First-principles data

KSr₂ScSe₄ [C2/m, No. 12]
functional: r²SCAN
net magnetization: 0.00 μB/atom

V₄Al [I4/mmm, No. 139]
functional: r²SCAN
formation enthalpy: -0.21 eV/atom

CeMgIrIn₃ [Cmcm, No. 63]
functional: r²SCAN
volume per atom: 23.5 A^3/atom

CaEu₃MgTe₅ [R3m, No. 160]
functional: r2SCAN+U, with Eu²⁺ and U = 5 eV
energy position of the first unoccupied 4f state from r²SCAN+U: 9.3 eV
highest filled 4f level in r2SCAN+U: -0.9 eV

KMnCrF₆ [F4̄3m, No. 216]
functional: r2SCAN+U
D_calc: 3.33 g/cm³
E_hull (compound itself excluded from the hull): -5 meV atom⁻¹
observed: KMnCrF6 (tetragonal): density = 3.43 g/cm³ (pycnometry)

BaUO₃ [Imma, No. 74]
functional: r²SCAN
formation enthalpy: -3.41 eV/atom
observed: BaUO3 (cubic, Pm-3m): formation enthalpy = -1690 kJ/mol (298.15 K, derived from samples BaUO3.20 and BaUO3.06, solution calorimetry)

Cs₃SbS₃ [R3c, No. 161]
functional: GGA-PBE
volume per atom: 41.4 A^3/atom

La₆CoBi₂ [P2₁/c, No. 14]
functional: r²SCAN
net magnetization: 0.33 μB/atom